Crystal  Space group  Functional  Result
In3Ga2Al2P7  I-4m2  PET-OMAD-S (machine-learned potential)  C44 46.53 GPa; ν_VRH 0.289; Vickers hardness HV from an empirical formula 5.452 GPa; longitudinal sound velocity vl (polycrystalline) 5.512 km/s; polycrystalline transverse sound velocity 3.004 km/s; Debye temperature (elastic) 354.0 K
cubic AsCl3Sr3  Pm-3m, cubic  N12  C44 16.19 GPa; ν_VRH 0.229; longitudinal sound velocity vl (polycrystalline) 4.324 km/s; polycrystalline transverse sound velocity 2.564 km/s; Debye temperature (elastic) 268.0 K
tetragonal AgCuInTe4Tl  I-4, tetragonal  PET-OMat-S (machine-learned potential)  C44 21.34 GPa; ν_VRH 0.324; longitudinal sound velocity vl (polycrystalline) 3.020 km/s; polycrystalline transverse sound velocity 1.542 km/s; Debye temperature (elastic) 159.3 K
tetragonal Ag2Ba2Br2SeTe  P4mm, tetragonal  PET-MAD-S 1.6+D3(BJ) (machine-learned potential)  C44 20.35 GPa; ν_VRH 0.303; longitudinal sound velocity vl (polycrystalline) 2.998 km/s; polycrystalline transverse sound velocity 1.593 km/s; Debye temperature (elastic) 172.4 K